Computed values

## oxidation of the Si-Si bond in the SiF₃-SiF₃ cluster (a model for silicon) by the HO₂⁻ anion in aqueous medium, extra explicit H2O: 3, etchant: 1 mol/L, path: alternative to lowest found, mechanism: multistep oxidation
PBE0-D3(BJ)/SMD//B3LYP-D4 results
remark: this method missed its lab check
ΔG‡ at 25 °C (maximum rise in G from the reactants or any prior minimum): 28.8 kJ/mol

## Si–N bond-breaking reaction of Si(NH₂)₂(OH)-N(SiH₃)₂ (a cluster representing silicon nitride) with HF and HCl in water, microsolvated by 3 additional H2O, c(preassociated etchant) = 1 mol/L, competing associative path, not the lowest path found
PBE0-D3(BJ)/SMD//B3LYP-D4 results
remark: this method missed its lab check; ωB97M-V's Si-N barriers are far below those from measured etch rates
ΔG‡ at 25 °C (maximum rise in G from the reactants or any prior minimum): 53.5 kJ/mol

## cleavage of the Si–H bond in the Si(SiH₃)₃–H cluster model of silicon by F⁻ in aqueous solution, microsolvated by 4 extra waters, 1 mol/L etchant, associative route
DLPNO-CCSD(T)/CBS//B3LYP-D4 plus ωB97M-V/SMD solvation results
remark: this method missed its lab check
ΔG‡ at 25 °C (maximum rise in G from the reactants or any prior minimum): 131.4 kJ/mol
log10 k (Eyring, per bond, k in s⁻¹, 25 °C, 1 M etchant): -10.2

## Si(SiH₃)₂F-H cluster (silicon model) with its Si-H bond oxidized by peracetic acid and HF in aqueous solution, 1 mol dm⁻³ preassociated etchant, 3 further water molecules treated explicitly, oxidation in more than one elementary step
PBE0-D3(BJ)/SMD//B3LYP-D4 results
remark: this method missed its lab check
ΔG‡ at 25 °C (maximum rise in G from the reactants or any prior minimum): 79.2 kJ/mol
log10 of the per-bond transition state theory rate in s⁻¹ at 25 °C with 1 M preformed etchant complex: -1.1

## oxidation of the Ge–Si bond in the SiGe cluster model GeH₂(SiH₃)-SiH₃ by H₂O₂ in aqueous solution, 2 additional explicit water molecules, 1 M etchant, stepwise oxidation
DLPNO-CCSD(T)/CBS//B3LYP-D4 plus ωB97M-V/SMD solvation results
remark: this method missed its lab check; ωB97M-V's barriers for Ge and SiGe are far above those from measured etch rates
ΔG‡ at 25 °C (maximum rise in G from the reactants or any prior minimum): 142.0 kJ/mol
log10 k (Eyring, per bond, k in s⁻¹, 25 °C, 1 M etchant): -12.1

## Ge-H bond cleavage of cluster GeH(SiH₃)₂-H (SiGe model) by HF₂⁻(aq) with NH₄⁺(aq), 3 more waters included explicitly, 1 mol dm⁻³ etchant with its components already associated, proceeds directly with no adduct
r2SCAN-D4/SMD//B3LYP-D4 results
remark: this method missed its lab check; ωB97M-V's barriers for Ge and SiGe are far above those from measured etch rates
ΔG‡ at 25 °C (maximum rise in G from the reactants or any prior minimum): 119.6 kJ/mol
log10 of the per-bond transition state theory rate in s⁻¹ at 25 °C with 1 M preformed etchant complex: -8.2

## the aqueous cleavage of the Y-O bond of YCl2(H2O)-OY(OH)2(H2O) (a cluster model of Y2O3) by HF with H3O⁺, 3 further explicit waters, etchant at 1 mol/L, its parts already together, a path on which the metal first binds the new group
r2SCAN-D4/SMD//B3LYP-D4 results
remark: this method missed its lab check; the metal has fewer neighbors than in many solids, so may react far more easily than its film; the metal may hold too few waters; ωB97M-V's barriers on metals are below measured ones; forms with a further bridge, which can be much lower, were left out
ΔG‡ at 25 °C (maximum rise in G from the reactants or any prior minimum): 30.9 kJ/mol
log10 of the per-bond transition state theory rate in s⁻¹ at 25 °C with 1 M preformed etchant complex: 7.4

## the aqueous oxidation of the Si-Si bond of Si(SiH3)(OH)2-SiH3 (a cluster model of silicon) by Br2, 3 further explicit waters, etchant at 1 mol/L, one-step oxidation
LC-ωPBE-D3(BJ)/SMD//B3LYP-D4 results
remark: this method missed its lab check
ΔG‡ at 25 °C (maximum rise in G from the reactants or any prior minimum): 79.1 kJ/mol
log10 k (Eyring, per bond, k in s⁻¹, 25 °C, 1 M etchant): -1.1